Calculated properties

| Compound | Space group | Theory | Elastic tensor component C44 [GPa] |
|---|---|---|---|
| intermetallic Cu₂AuAl | P4/mmm, tetragonal | r2SCAN | 84.82 |